Compound	Case	Theory	Remark	E − Ev of Si for the vertical +2 → +1 transition [eV]	Energy gained by relaxing the defect in charge state +1 from the geometry of charge state +2 [eV]	Total mass-weighted displacement, +2/+1 [amu^½ Å]
Si monovacancy near the interface between SiO2 and Si(111)	d = 1.9 Å into Si from interface 1, 4 bonded Si neighbours	DFT-HSE06	one site in one model; one charge is only metastable; this method missed its lab check	0.11	0.23	9.4